Simulation summary

At the HSE12s level, the (10$\bar{1}$0) surface of Ba$_2$LaAg$_6$ [P6/mmm] (7.2 Å thin film) (remark: doubtful) shows a density of states N(E) averaged over approximately E$_F$ ± 0.2 eV of 0.622 states/eV per atom.
According to PET-MAD-S 1.6 (machine-learned potential), Ti5Zn2Al [I4/mmm] (remark: without LO-TO splitting) has a highest optical phonon frequency at Γ of 299 cm^-1.